DFT results

| Compound | Space group | Functional | Result | observed |
|---|---|---|---|---|
| Cu2CdSnTe3S | Cm | r2SCAN+rVV10 | D_calc 5.88 g cm⁻³; decomposition energy (negative if stable) 32 meV/atom; cohesive energy of the solid 3.25 eV/atom | - |
| hexagonal B2OS2 | P63/mmc, no. 194 | rev-vdW-DF2 | D_calc 2.62 g cm⁻³; decomposition energy (negative if stable) 4 meV/atom | - |
| CaAgCdO3 | P-1 | r²SCAN | D_calc 6.43 g cm⁻³; decomposition energy (negative if stable) 54 meV/atom; cohesive energy of the solid 3.95 eV/atom | - |
| trigonal AcGaN2 | P3121, no. 152 | r²SCAN | D_calc 8.30 g cm⁻³; decomposition energy (negative if stable) 15 meV/atom; cohesive energy of the solid 5.00 eV/atom | - |
| orthorhombic Be2GaO2(BO3) | Imma, no. 74 | r²SCAN | D_calc 4.07 g cm⁻³; decomposition energy (negative if stable) 81 meV/atom; cohesive energy of the solid 5.97 eV/atom | - |
| rhombohedral GeSiAs2 | R3m, no. 160 | r2SCAN+D4 | D_calc 4.42 g cm⁻³; decomposition energy (negative if stable) 31 meV/atom | - |
| cubic Nb12RhGe3 | Fm-3, no. 202 | r²SCAN | D_calc 8.76 g cm⁻³; decomposition energy (negative if stable) 45 meV/atom; cohesive energy of the solid 6.22 eV/atom; DOS(EF) 1.01 per eV per atom | - |
| trigonal YAlTeO6 | P-31c, no. 163 | r²SCAN | D_calc 5.30 g cm⁻³; decomposition energy (negative if stable) -14 meV/atom; cohesive energy of the solid 5.60 eV/atom | - |
| hexagonal Ta2OsAl3 | P63/mmc, no. 194 | GGA-PBEsol | D_calc 11.54 g cm⁻³; decomposition energy (negative if stable) 5 meV/atom; DOS(EF) 0.55 per eV per atom | - |
| rhombohedral LaTh3C2N2 | R-3m, no. 166 | r²SCAN | D_calc 9.83 g cm⁻³; decomposition energy (negative if stable) 11 meV/atom; cohesive energy of the solid 6.87 eV/atom; DOS(EF) 0.25 per eV per atom | - |
| rhombohedral MgPdF6 | R-3, no. 148 | DFT-LDA | D_calc 4.54 g cm⁻³; decomposition energy (negative if stable) -65 meV/atom | density 4.21 g/cm³ (LiSbF6 type, X-ray) |
| cubic Nb6InGa | Pm-3, no. 200 | r²SCAN | D_calc 8.58 g cm⁻³; decomposition energy (negative if stable) 50 meV/atom; cohesive energy of the solid 5.61 eV/atom; DOS(EF) 1.57 per eV per atom | - |